- Y₂Pt₂In in Cmmm: r2SCAN energy of formation -1.15 eV per atom
- Ti₂VO₆ in Pnnm: r2SCAN+U mean Bader basin volume (Ti) 6.9 Å³, mean Bader basin volume (V) 6.8 Å³, mean Bader basin volume (O) 12.8 Å³
- KPuO(AsO₄) in C2/c: r2SCAN magnetisation 0.36 T
- SrMn₃Ge₂ in P6₃/mmc: r2SCAN interband ε2 (0.5 eV) 27, interband ε2 (0.75 eV) 16, interband ε2 (1 eV) 15, interband ε2 (1.25 eV) 16, interband ε2 (1.5 eV) 14, interband ε2 (2 eV) 11
- Li₂Mg₃F₈ in Cmce: r2SCAN energy of formation -3.58 eV per atom
- Hf₃N in P6₃22: r2SCAN nearest neighbours (Hf–N) 2.23 Å
- Ti₃Ir₂Au₃ in P6̄2m, 193Ir Mössbauer spectrum: r2SCAN isomer shift against Ir metal (Ir) 1.61 mm/s
- CaCeAc₂P₄ in P2/m: r2SCAN+rVV10 distance to the next valence band 0.00 eV